Simulation summary

Compound, Space group, Functional, Formation energy per atom [eV atom⁻¹]
NiIrGe2, "P2_1/c, #14", r2SCAN, -0.36